First-principles data

We ran HSE03 on tetragonal Ti<sub>2</sub>Fe<sub>2</sub>Rh<sub>2</sub>InAl in #115 (remark: doubtful) and found that its calculated min. direct gap is 0.815 eV.
We ran PBEsol on trigonal Sr<sub>6</sub>AgPt in #143 and found that its N(E) within ~0.4 eV of E<sub>F</sub> is 0.760 states/eV per atom and its E − E(R-3 ordering) is 4.692 meV atom⁻¹.
We ran GFN1-xTB (tight binding) on trigonal ScBi<sub>4</sub>Se<sub>7</sub> in #164 and found that its mean atomic volume is 23.5 Å3/atom.
We ran HSE06 on Ca2LaPt2PdGa3 in Amm2 (at 9 GPa) and found that its calculated energy band gap is 0.00 eV.
When rhombohedral Mg<sub>2</sub>Hg<sub>2</sub>SSe<sub>3</sub> in #160 is calculated with WC, the calculated energy band gap is 0.27 eV.
We ran MACE-MPA-0 (machine-learned potential) on trigonal Mg<sub>3</sub>Cd<sub>2</sub>HgSe<sub>6</sub> in #156 (at 8 gigapascals) and found that its mean atomic volume is 25.1 Å3/atom.
When monoclinic Na<sub>2</sub>LiCa<sub>6</sub>N<sub>3</sub>Se<sub>3</sub> in #12 is calculated with PET-MAD-S 1.6+D3(BJ) (machine-learned potential), the mean atomic volume is 19.3 Å3/atom.
We ran mBEEF on orthorhombic ordered Mg<sub>0.75</sub>Hg<sub>0.25</sub>Se in #25 (in the Cd<sub>3</sub>HgSe<sub>4</sub> lattice) and found that its m<sub>h</sub>* (harmonic average over directions) is 0.798 m₀.